formula & space group & case & functional & remark & formation energy [eV] \\
\hline
trigonal thallium manganese vanadium bromide (TlMnVBr$_{6}$) & #149 & neutral vanadium interstitial, 27-atom supercell, referenced to the pure elements & r2SCAN meta-GGA & doubtful: the run may have ended in a false, metastable or unconverged electronic or spin state & -1.03 \\
V6Ge2P & P31m & neutral Ge-on-V antisite (13-fold site), 27-atom cell, from the pure elements & OFR2 & doubtful: it includes the strain energy of another functional's geometry & 2.02 \\
cubic tantalum titanium carbide (TaTi$_{3}$C$_{4}$) & #221 & V$_\text{C}^{0}$ (next to 6 Ti), 32-atom supercell, referenced to the pure elements & GGA-PBEsol & doubtful & 0.63 \\
trigonal InSb$_{5}$Te$_{9}$ & #156 & In$_\text{Sb}^{0}$ (site 3 of 5), 45-atom supercell, referenced to the pure elements & DFT-LDA & doubtful: it includes the strain energy of another functional's geometry & -0.23 \\
monoclinic Al$_{2}$As$_{3}$Ga$_{4}$P$_{3}$ & #6 & Al$_\text{As}^{0}$ (site 1 of 3), 24-atom supercell, referenced to the pure elements & r2SCAN+D3(BJ) & doubtful: it includes the strain energy of another functional's geometry & 3.83 \\
Mg5MnS6 & C2/m & neutral F interstitial, 36-atom cell, from the pure elements & GGA-PBEsol & - & -1.56 \\
Cd8SSeTe6 & R3m & neutral Te vacancy (site 3 of 6), 48-atom cell, from the pure elements & mBEEF & doubtful: it includes the strain energy of another functional's geometry & 2.67 \\
trigonal ordered In$_{0.375}$Ga$_{0.125}$Al$_{0.5}$N & #156 & Li$_\text{i}^{0}$, 48-atom supercell, referenced to the pure elements & HSE06 hybrid DFT & doubtful: it includes the strain energy of another functional's geometry & 1.90 \\